DFT results

Crystal; Symmetry; System; Functional; Transition level ε(0/1-) measured from the VBM [eV]; Transition level ε(0/1-) measured down from the CBM [eV]
GaZnAsS; R3m, #160; As-on-S antisite; r2SCAN with HSE06 band edges; 0.04; 1.87